{"formula": "Ca3Cd7(OH)10Cl10", "sg": "P3m1", "case": "(10-10) surface", "xc": "HSE06, as a correction to r2SCAN+rVV10", "ionization energy I from DFT-HSE06 [eV]": 8.34, "HSE06 electron affinity of the most stable surface [eV]": 4.00}
{"formula": "Ho₂MgTe₄ (holmium magnesium telluride)", "sg": "Fd3̄m, cubic", "case": "(100) surface", "xc": "HSE06, as a correction to r2SCAN", "remark": "4f levels left out", "ionization energy I from DFT-HSE06 [eV]": 5.94, "depth of the HSE06 conduction band minimum below the vacuum level [eV]": 4.65}